DFT results

Calculations on Co2 Fe4 Ni1 Pd1 in Pmma with EAM (force field) (remark: doubtful: the cell and its end members may not have kept one structure) yield a formation energy referenced to the Pmma phases of Fe2CoNi and Fe2CoPd of 17.45 meV per atom.